r2SCAN + SOC run on Pb2O3 (Cmcm) (remark: The undoped crystal's own electrons and holes change the coefficient by 10 μV/K or more up to 10¹⁸ per cm³ at 900 K, and the second set's often at heavier doping and lower temperature too. Those values hang on the gap, and on giving electrons and holes the same relaxation time. r2SCAN usually makes a gap too narrow. HSE06 gives these bands a gap of 1.86 eV) finished: undoped Seebeck coefficient (600 K) = -661 μV/K
HSE06 + SOC run on O12TeTl6 (R-3, rhombohedral) (remark: The holes are so heavy that they may hop rather than move in bands, which the calculation assumes) finished: undoped Seebeck coefficient (600 K) = -602 μV/K, undoped Seebeck coefficient (900 K) = -390 μV/K